Computed values

According to r2SCAN, Hf$_2$N$_2$S (space group P$\bar{3}$m1) has a V/N of 14.2 Å³/atom.
At the PBEsol level, indium zinc tin oxide (In$_2$ZnSnO$_4$) (space group P$\bar{3}$m1) shows a V/N of 15.9 Å³/atom.